[HSE] Mn2BaF6 [P-31m, No. 162], on the lattice of PbMn2F6 (remark: doubtful: two programs disagree under PBEsol): computed band gap E_g = 4.62 eV